compound, space group, case, method, remark, work function [eV]
Ag₃Mg₂O₆Pt(100) slab, "C2/m, monoclinic", 7.6 Å thin film, hybrid DFT (HSE06), -, 6.0
Hf2Ni2Zn3, C2/m, "(001) surface, 11.6 Å film", DFT (r2SCAN), -, 4.1
Ni₃Pt₄Sn(100) slab, "I4/mmm, tetragonal", 9.7 Å thin film, DFT-PBEsol, -, 5.1
LaSiZn₃(100) slab, "I4mm, tetragonal", 4.2 Å thin film, r2SCAN+SOC, -, 3.6
Ag₂Au₅(100) slab, "C2/c, monoclinic", 12.8 Å thin film, DFT-PBEsol, -, 5.0
BaIrO₃(101̄0) slab, "P6₃mc, hexagonal", 19.8 Å thin film, DFT (r2SCAN), -, 2.9
Ge₂Rh₅Si(100) slab, "Pbam, orthorhombic", 13.4 Å thin film, hybrid DFT (HSE06), -, 4.6
C₃Hf₂Ta₂(112̄0) slab, "R3m, rhombohedral", 8.0 Å thin film, r2SCAN+SOC, -, 3.5
Na2PtS2, Immm, "(100) surface, 10.6 Å film", GAM, doubtful, 3.9
HfRuSc₄(110) slab, "P4/mmm, tetragonal", 4.5 Å thin film, MS-B86bl, -, 3.2
AlCoNiTa(110) slab, "F4̄3m, cubic", 4.2 Å thin film, hybrid DFT (HSE06), -, 4.7
In₂La₆Sb, -, "(101̄0)-oriented slab, film thickness ~8 Å, plane indexed on the ordered lattice, Zn replacing the outermost In atoms", DFT (r2SCAN), -, 2.9